KTlIn₂TeSe₃ (C2) by r2SCAN+rVV10 → ρ 5.94 g/cc, energy relative to the most stable decomposition products 14 meV per atom, cohesive energy per atom 3.22 eV atom⁻¹